Computed values

ordered Ba0.5Sr0.5F in R-3m, biaxial ε_∥ = -1.5%, (0001) plane / HSE12s / volume per atom: 27.8 Å^3/atom
Ca3CdF8 in Pm-3m / PBEsol (remark: doubtful: two programs disagree under PBEsol) / average lattice thermal conductivity at 300 K: 4.609 W/m-K / mean phonon thermal conductivity κ_ph at 300 K, excluding phonon-isotope scattering: 4.625 W/m-K
WPd3 in P63/mmc, on the lattice of WRh3 / LDA / DOS near E_F (about ±0.2 eV): 0.814 states/eV per atom
Sc4GeO8 in C2/m, on the lattice of Ga4GeO8 / r2SCANh / calculated min. direct gap: 5.266 eV